Calculated properties

A film with its surfaces parallel to the (11-20) planes of ScInS₂ (≈7-Å-thick layer with the outermost S substituted by Te, indices in the ordered crystal's lattice basis) was studied in mTASK, where its electron affinity (EA) equals 3.21 eV.
RbIO₃ (110) (space group Pmn2₁) (film thickness 10.9 Å) was studied in DFT (r2SCAN), where its electron affinity (EA) equals 2.35 eV.
Pb₃SnS₂Se₂ (110) (space group P4/mmm) (film thickness 6.0 Å) was studied in DFT (LDA), where its electron affinity (EA) equals 3.31 eV.
Bromine incorporated on the iodine sublattice (site 2 of 2) in a sheet of Bi₂STeI₂ (substitution level 1/12) was studied in MGGAC (remark: doubtful), where its electron affinity (EA) equals 4.60 eV.